Computed values

Calculations on PbTe2 [I4/mcm] with r²SCAN+rVV10 (remark: only rough, in a semimetal) yield a second-largest principal plasma energy ħω_p as a fraction of the largest of 1.
With r²SCAN, we obtain for monoclinic CoTa$_6$C$_3$S$_6$ [C2/m, No. 12] a second-largest principal plasma energy ħω_p as a fraction of the largest of 0.98, a solar absorptance of a flat surface of 52 %, a light transmittance τ$_v$ of a layer of thickness 200 nm under daylight illumination of 0.00 %, a plasmonic quality factor −ε$_1$/ε$_2$ at 555 nm of 0.00, a power reflection coefficient at 555 nm of 34 % and a reflectance contrast between polarisations at 555 nm of 19 points.
Calculations on rhombohedral Ta$_7$Fe$_6$ [R-3m, No. 166] with r²SCAN yield a second-largest principal plasma energy ħω_p as a fraction of the largest of 1, a solar absorptance of a flat surface of 38 %, a light transmittance τ$_v$ of a layer of thickness 10 nm under daylight illumination of 16 %, a plasmonic quality factor −ε$_1$/ε$_2$ at 633 nm of 0.04, a power reflection coefficient at 633 nm of 61 % and a reflectance contrast between polarisations at 633 nm of 3 points.
Calculations on LaCuSi [P63/mmc] with r²SCAN yield a second-largest principal plasma energy ħω_p as a fraction of the largest of 1, a solar absorptance of a flat surface of 52 %, a light transmittance τ$_v$ of a layer of thickness 10 nm under daylight illumination of 37 %, a plasmonic quality factor −ε$_1$/ε$_2$ at 633 nm of 0.00, a power reflection coefficient at 633 nm of 44 % and a reflectance contrast between polarisations at 633 nm of 5 points.
With r²SCAN, we obtain for γ-pentaniobium trisilicide a second-largest principal plasma energy ħω_p as a fraction of the largest of 0.72, a solar absorptance of a flat surface of 42 %, a light transmittance τ$_v$ of a layer of thickness 10 nm under daylight illumination of 18.8 %, a plasmonic quality factor −ε$_1$/ε$_2$ at 555 nm of 0.00, a power reflection coefficient at 555 nm of 56 % and a reflectance contrast between polarisations at 555 nm of 3 points.
Calculations on cubic Fe$_{13}$Ga$_3$ [Pm-3m, No. 221] with r²SCAN yield a second-largest principal plasma energy ħω_p as a fraction of the largest of 1, a solar absorptance of a flat surface of 37 %, a light transmittance τ$_v$ of a layer of thickness 10 nm under daylight illumination of 25 %, a plasmonic quality factor −ε$_1$/ε$_2$ at 633 nm of 0.04, a power reflection coefficient at 633 nm of 51 % and a reflectance contrast between polarisations at 633 nm of 0 points.
Calculations on orthorhombic WRe$_2$B [Cmcm, No. 63] with r²SCAN yield a second-largest principal plasma energy ħω_p as a fraction of the largest of 0.95, a solar absorptance of a flat surface of 40 %, a light transmittance τ$_v$ of a layer of thickness 200 nm under daylight illumination of 0.00 %, a plasmonic quality factor −ε$_1$/ε$_2$ at 555 nm of 0.00, a power reflection coefficient at 555 nm of 57 % and a reflectance contrast between polarisations at 555 nm of 9 points.
Calculations on tetragonal Hf$_4$NiBi$_2$ [I4/mcm, No. 140] with r²SCAN yield a second-largest principal plasma energy ħω_p as a fraction of the largest of 0.84, a solar absorptance of a flat surface of 47 %, a light transmittance τ$_v$ of a layer of thickness 10 nm under daylight illumination of 29 %, a plasmonic quality factor −ε$_1$/ε$_2$ at 633 nm of 0.00, a power reflection coefficient at 633 nm of 51 % and a reflectance contrast between polarisations at 633 nm of 5 points.
With r²SCAN, we obtain for nickel a second-largest principal plasma energy ħω_p as a fraction of the largest of 1, a solar absorptance of a flat surface of 26 %, a light transmittance τ$_v$ of a layer of thickness 10 nm under daylight illumination of 17 %, a plasmonic quality factor −ε$_1$/ε$_2$ at 633 nm of 0.58, a power reflection coefficient at 633 nm of 68 % and a reflectance contrast between polarisations at 633 nm of 0 points.
With r²SCAN, we obtain for tetragonal Sn$_4$SbTe$_3$ [I4/mmm, No. 139] a second-largest principal plasma energy ħω_p as a fraction of the largest of 1, a solar absorptance of a flat surface of 29 %, a light transmittance τ$_v$ of a layer of thickness 10 nm under daylight illumination of 12 %, a plasmonic quality factor −ε$_1$/ε$_2$ at 633 nm of 0.58, a power reflection coefficient at 633 nm of 75 % and a reflectance contrast between polarisations at 633 nm of 2 points.
With r²SCAN+rVV10, we obtain for G-phase Sc$_6$Ni$_{16}$Ge$_7$ a second-largest principal plasma energy ħω_p as a fraction of the largest of 1, a solar absorptance of a flat surface of 41 %, a light transmittance τ$_v$ of a layer of thickness 10 nm under daylight illumination of 29 %, a plasmonic quality factor −ε$_1$/ε$_2$ at 633 nm of 0.16, a power reflection coefficient at 633 nm of 55 % and a reflectance contrast between polarisations at 633 nm of 0 points.
With r²SCAN+rVV10, we obtain for Ni3TeSe [P21/m] a second-largest principal plasma energy ħω_p as a fraction of the largest of 0.83, a solar absorptance of a flat surface of 42 %, a light transmittance τ$_v$ of a layer of thickness 10 nm under daylight illumination of 39 %, a plasmonic quality factor −ε$_1$/ε$_2$ at 633 nm of 0.54, a power reflection coefficient at 633 nm of 60 % and a reflectance contrast between polarisations at 633 nm of 9 points.